Computed values

We ran RPBE + dilute-defect thermodynamics on ZrSi in Cmcm (0.2 at.% excess Si) (remark: the same calculation in r2SCAN missed its lab check on diffusion in compounds; a lower path may exist) and found that its effective activation energy at 300 °C of diffusion by the Zr vacancy, formation plus migration (along c) is 3.83 eV, its effective activation energy at 300 °C of diffusion by the Si antisite-vacancy pair, formation plus migration (along c) is 3.06 eV and its effective activation energy at 300 °C of diffusion by the Zr interstitial, formation plus migration (along c) is 10.42 eV.
We ran PBEsol + dilute-defect thermodynamics on hexagonal Zr4Al3 in P6/mmm (Al-rich by 0.2 at.%) (remark: the same calculation in r2SCAN missed its lab check on diffusion in compounds; a lower path may exist) and found that its effective activation energy at 300 °C of diffusion by the Zr vacancy, formation plus migration (in the basal plane) is 4.44 eV, its effective activation energy at 300 °C of diffusion by the Al interstitial, formation plus migration (in the basal plane) is 3.51 eV and its effective activation energy at 300 °C of diffusion by the Zr interstitial, formation plus migration (in the basal plane) is 5.54 eV.